Calculations on a Ru atom occupying a vanadium lattice site in zircon-type scandium vanadate with r2SCAN, against HSE06's band edges yield a defect's donor level, below the conduction-band bottom of 1.55 eV, a defect's acceptor level, above the valence-band top of 3.28 eV, a defect's deepest level, from the nearer band edge of 1.55 eV, a peak of the defect's emission of 1.67 eV and a defect's classical barrier to capture of 0.73 eV. With r2SCAN, against HSE06's band edges, we obtain for interstitial Ni in InGa2AlO6 (C2/c) a defect's donor level, below the conduction-band bottom of 0.57 eV and a defect's deepest level, from the nearer band edge of 1.51 eV. Calculations on Ca vacancy in Ca2Ge7O16 (P-4b2) with r2SCAN, against HSE06's band edges yield a defect's donor level, below the conduction-band bottom of 4.13 eV and a defect's deepest level, from the nearer band edge of 2.01 eV. With r2SCAN, against HSE06's band edges, we obtain for interstitial F in BaSr2O3 (P-3m1) a defect's donor level, below the conduction-band bottom of 2.35 eV, a defect's acceptor level, above the valence-band top of 1.81 eV and a defect's deepest level, from the nearer band edge of 1.81 eV.